Simulation summary

We ran r²SCAN on an Al_Ni substitutional defect at the Σ9 (221)[1-10] symmetric tilt GB in NiAl (CsCl type) (preferred site, one antisite in every 0.74 nm²) and found that its r_min(Al-Ni), measured from the antisite atom is 2.32 Å, its distance from the Al antisite atom to the nearest other Al atom is 2.56 Å and its Voronoi volume of the Al antisite is 12.1 Å³.

We ran r²SCAN on Al substituting for Ni at the coincidence interface of NiAl(110) with Ta-terminated WC-type TaN(0001) (most stable site, one antisite atom per 1.51 nm², matched at 13:20 surface cells, rotated by 16.1°, TaN strained by 1.5% and -0.6%) (remark: an idealized interface, with no sites tried inside the TaN) and found that its r_min(Al-Ni), measured from the antisite atom is 2.43 Å, its distance from the Al antisite atom to the nearest other Al atom is 2.58 Å, its r_min(Al-Ta), measured from the antisite atom is 2.65 Å and its Voronoi volume of the Al antisite is 13.8 Å³.